Simulation summary

* LaRuSi3 (space group I4mm): isotropic Eliashberg theory in r2SCAN isotropic Migdal–Eliashberg critical temperature 1.1 K
* TiVPbC (space group P-3m1, No. 164): isotropic Eliashberg theory in PBEsol isotropic Migdal–Eliashberg critical temperature 0.2 K
* HfVB4 (space group P6/mmm, No. 191): isotropic Eliashberg theory in PBEsol isotropic Migdal–Eliashberg critical temperature 0.0 K
* Sr2Zn5Al5 (space group Pmmm, No. 47): isotropic Eliashberg theory in r2SCAN isotropic Migdal–Eliashberg critical temperature 0.4 K
* V4GaC3 (space group P63/mmc): isotropic Eliashberg theory in r2SCAN isotropic Migdal–Eliashberg critical temperature 0.0 K
* V3N2 (space group R-3c, No. 167): isotropic Eliashberg theory in r2SCAN isotropic Migdal–Eliashberg critical temperature 9.9 K
* Hf3Al4C6 (space group R-3m, No. 166): isotropic Eliashberg theory in r2SCAN isotropic Migdal–Eliashberg critical temperature 0.0 K
* Nb4N5 (space group I4/m, No. 87): isotropic Eliashberg theory in r2SCAN isotropic Migdal–Eliashberg critical temperature 15.8 K
* Sc6GeSe5 (space group C2/m, No. 12): isotropic Eliashberg theory in r2SCAN isotropic Migdal–Eliashberg critical temperature 0.2 K
* hcp Cd, spin-orbit: if heavy: isotropic Eliashberg theory in r2SCAN isotropic Migdal–Eliashberg critical temperature 2.3 K; vs measured: superconducting temperature = 0.517 K (hexagonal)
* Zr2Nb2C3 (space group R-3m, No. 166), spin-orbit: if heavy: isotropic Eliashberg theory in r2SCAN isotropic Migdal–Eliashberg critical temperature 0.0 K
* MgCu4In (space group F-43m, No. 216): isotropic Eliashberg theory in r2SCAN isotropic Migdal–Eliashberg critical temperature 0.1 K
* NaCl-type ScSe: isotropic Eliashberg theory in PBEsol isotropic Migdal–Eliashberg critical temperature 7.2 K
* Sc5As4S (space group Immm, No. 71): isotropic Eliashberg theory in r2SCAN isotropic Migdal–Eliashberg critical temperature 0.0 K
* ErTl (space group Cmcm): isotropic Eliashberg theory in r2SCAN isotropic Migdal–Eliashberg critical temperature 0.3 K
* Ti2V3C5 (space group C2/m, No. 12): isotropic Eliashberg theory in r2SCAN isotropic Migdal–Eliashberg critical temperature 11.6 K
* ScZrN2 (space group R-3m): isotropic Eliashberg theory in r2SCAN isotropic Migdal–Eliashberg critical temperature 4.3 K
* Zr4Al5 (space group I4/mmm): isotropic Eliashberg theory in r2SCAN isotropic Migdal–Eliashberg critical temperature 1.2 K
* Y4As3 (space group R-3m): isotropic Eliashberg theory in r2SCAN isotropic Migdal–Eliashberg critical temperature 0.0 K
* YMg2In3 (space group P4/mmm, No. 123), spin-orbit: if heavy: isotropic Eliashberg theory in r2SCAN isotropic Migdal–Eliashberg critical temperature 0.2 K
* TiCr2 (space group Fd-3m, No. 227): isotropic Eliashberg theory in r2SCAN isotropic Migdal–Eliashberg critical temperature 0.0 K
* CaRu2SiC (space group Cmcm, No. 63): isotropic Eliashberg theory in r2SCAN isotropic Migdal–Eliashberg critical temperature 8.0 K
* NdGaC (space group C2/m, No. 12): isotropic Eliashberg theory in r2SCAN isotropic Migdal–Eliashberg critical temperature 0.0 K
* Hf2TiN2 (space group R-3m): isotropic Eliashberg theory in r2SCAN isotropic Migdal–Eliashberg critical temperature 0.0 K
* Al3Ge (space group Pm-3m, No. 221): isotropic Eliashberg theory in r2SCAN isotropic Migdal–Eliashberg critical temperature 7.9 K
* Zr2Ni2Pd (space group P4/mbm): isotropic Eliashberg theory in r2SCAN isotropic Migdal–Eliashberg critical temperature 0.3 K
* Pd7AuAs2 (space group I4/mmm, No. 139): isotropic Eliashberg theory in PBEsol isotropic Migdal–Eliashberg critical temperature 0.0 K
* D022 TiAl3 (space group I4/mmm), spin-orbit: if heavy: isotropic Eliashberg theory in r2SCAN isotropic Migdal–Eliashberg critical temperature 0.0 K
* BaZn (space group Pm-3m, No. 221): isotropic Eliashberg theory in r2SCAN isotropic Migdal–Eliashberg critical temperature 1.2 K
* LuPdSn (space group P-62m): isotropic Eliashberg theory in r2SCAN isotropic Migdal–Eliashberg critical temperature 0.0 K
* rock salt ZrN (space group Fm-3m, No. 225): isotropic Eliashberg theory in r2SCAN isotropic Migdal–Eliashberg critical temperature 13.6 K; vs measured: superconducting temperature = 10.7 K (B1, NaCl type)
* SrPd4Al8 (space group I4/mmm, No. 139): isotropic Eliashberg theory in r2SCAN isotropic Migdal–Eliashberg critical temperature 0.0 K